When tetragonal Al3Ta [I4/mmm, #139] (D0₂₂ lattice under equibiaxial tension in (110), out-of-plane stress relaxed) is calculated with r2SCAN meta-GGA (remark: past the first instability in r2SCAN), the strain normal to the plane (at 14% biaxial strain) is -2.8 %, the strain normal to the plane (at 16% biaxial strain) is -3.0 %, the strain normal to the plane (at 18% biaxial strain) is -3.3 %, the strain normal to the plane (at 20% biaxial strain) is -3.5 %, the strain normal to the plane (at 22% biaxial strain) is -3.7 % and the strain normal to the plane (at 24% biaxial strain) is -3.9 %.
We ran r2SCAN meta-GGA on HfB2 [P6/mmm] (AlB2-type structure, in shear on (0001) along [1-100], other stresses relaxed) and found that its strain normal to the plane (at 21% shear strain) is 5.7 %.
We ran r²SCAN+rVV10 on trigonal SnS2 [P-3m1, #164] (1T polytype, shear on the (0001) plane along [1-100], all other stress components relaxed) (remark: the indices depend on the axes' setting, which may be turned 180° about c from the usual one) and found that its strain normal to the plane (at 8.6% shear strain) is 1.2 %, its strain normal to the plane (at 9.2% shear strain) is 1.3 %, its strain normal to the plane (at 10.5% shear strain) is 1.5 % and its strain normal to the plane (at 14% shear strain) is 2.1 %.
We ran r2SCAN meta-GGA on an ordered alloy with P on 1 of 16 Ge sites in Ge [Fd-3m] (neutral Ge15P cell of symmetry F-43m, in shear on (111) along [11-2], other stresses relaxed) and found that its strain normal to the plane (at 42% shear strain) is -0.7 % and its strain normal to the plane (at 45.5% shear strain) is -1.1 %.
We ran r2SCAN meta-GGA on Si2N2O [Cmc21] (sinoite structure, axes c < b < a, in shear on (100) along [001], other stresses relaxed) and found that its strain normal to the plane (at 34.1% shear strain) is -4.5 % and its strain normal to the plane (at 35% shear strain) is -5.4 %.
When hexagonal AlV2C [P6_3/mmc, #194] (MAX phase, relaxed shear along [2-1-10] on (0001)) is calculated with r2SCAN meta-GGA, the strain normal to the plane (at 1.4% shear strain) is 0.0 %, the strain normal to the plane (at 3.5% shear strain) is 0.2 %, the strain normal to the plane (at 7% shear strain) is 0.6 %, the strain normal to the plane (at 10.5% shear strain) is 1.3 %, the strain normal to the plane (at 12.2% shear strain) is 1.6 % and the strain normal to the plane (at 14% shear strain) is 2.0 %.
We ran r2SCAN meta-GGA on TiAl3 [I4/mmm] (D022 structure, in shear on (001) along [010], other stresses relaxed) and found that its strain normal to the plane (at 1.4% shear strain) is 0.0 %, its strain normal to the plane (at 3.5% shear strain) is 0.1 %, its strain normal to the plane (at 7% shear strain) is 0.4 %, its strain normal to the plane (at 10.5% shear strain) is 0.9 %, its strain normal to the plane (at 14% shear strain) is 1.7 % and its strain normal to the plane (at 17.5% shear strain) is 2.5 %.
When monoclinic Sn4Ni3 [C2/m, #12] (Ni3Sn4-type structure, axes b < c < a, β = 105°, in shear on (100) along [010], other stresses relaxed) is calculated with r2SCAN meta-GGA, the strain normal to the plane (at 1.4% shear strain) is 0.0 %, the strain normal to the plane (at 3.5% shear strain) is 0.0 %, the strain normal to the plane (at 7% shear strain) is 0.1 %, the strain normal to the plane (at 10.5% shear strain) is 0.1 %, the strain normal to the plane (at 14% shear strain) is 0.2 % and the strain normal to the plane (at 17.5% shear strain) is 0.4 %.
We ran r2SCAN meta-GGA on hexagonal SiC [P6_3mc, #186] (wurtzite, (0001)[2-1-10] shear, all other stress components relaxed) and found that its strain normal to the plane (at 21% shear strain) is 0.4 %, its strain normal to the plane (at 24.5% shear strain) is 0.5 %, its strain normal to the plane (at 28% shear strain) is 0.5 %, its strain normal to the plane (at 31.5% shear strain) is 0.5 %, its strain normal to the plane (at 35% shear strain) is 0.5 % and its strain normal to the plane (at 38.5% shear strain) is 0.3 %.
We ran r2SCAN meta-GGA on cubic NiSi2 [Fm-3m, #225] (fluorite structure, (001)[100] shear, other stress components relaxed) and found that its strain normal to the plane (at 19.2% shear strain) is 2.1 %, its strain normal to the plane (at 20.1% shear strain) is 2.0 %, its strain normal to the plane (at 21% shear strain) is 1.8 %, its strain normal to the plane (at 24.5% shear strain) is 1.5 %, its strain normal to the plane (at 28% shear strain) is 1.0 % and its strain normal to the plane (at 31.5% shear strain) is 0.5 %.
We ran r2SCAN meta-GGA on cubic AlNi [Pm-3m, #221] (pure shear stress on the (110) plane in the [1-10] direction) (remark: past the first instability in r2SCAN) and found that its strain normal to the plane (at 49% shear strain) is 8.8 %, its strain normal to the plane (at 52.5% shear strain) is 10.7 %, its strain normal to the plane (at 56% shear strain) is 12.8 %, its strain normal to the plane (at 57.8% shear strain) is 14.0 % and its strain normal to the plane (at 59.5% shear strain) is 15.2 %.